Simulation summary

r²SCAN run on hexagonal Zn3InAlN4 (P63mc, No. 186) finished: energy of formation = -0.30 eV/atom
r²SCAN run on Y5C (C2/m) finished: volume = 29.2 Å³/atom
r2SCAN+rVV10 run on CrSiO4(TeO3) (R-3m) finished: net moment = 0.00 μB/atom
r2SCAN+U run on orthorhombic CoO2 (Pbcn, No. 60) finished: largest atomic moment = 0.36 μB, magnetisation = 0.46 T, size of the spin polarisation at Fermi level = 100 %, lead of parallel spins over the best other order = 25.4 meV per magnetic atom
r2SCAN+rVV10 run on triclinic LaHfO2(AsO4) (P-1, No. 2) finished: energy of formation = -3.04 eV/atom
r²SCAN run on (101) tetragonal CeSiC2 surface (I-42d, No. 122) finished: surface energy = 1.44 J/m2
r2SCAN+rVV10 run on Au2VSb (I4/mmm) finished: largest atomic moment = 2.60 μB, magnetisation = 0.00 T, size of the spin polarisation at Fermi level = 0.00 %, lead of parallel spins over the best other order = -45 meV per magnetic atom
r2SCAN+rVV10 run on orthorhombic ZnSnN2 (Pmc21, No. 26) finished: bulk modulus = 157 GPa
the RPA on formation and cohesion (on r2SCAN's orbitals) run on YPdGe (Pnma) finished: formation energy by the RPA = -1.05 eV per atom, cohesive energy by the RPA = 4.96 eV per atom
r²SCAN run on hexagonal Ta9N8 (P-6m2, No. 187) finished: net moment = 0.00 μB/atom
the Bethe-Salpeter equation (on r2SCAN's bands) run on cubic Tm3ScS6 (Ia-3, No. 206), gap: HSE06 finished: binding energy of the lowest singlet exciton by the Bethe-Salpeter equation = 0.156 eV, separation of the lowest singlet from the first that isn't dark = 156 meV
r²SCAN run on Ba2WPN5 (P21/m) finished: energy of formation = -0.99 eV/atom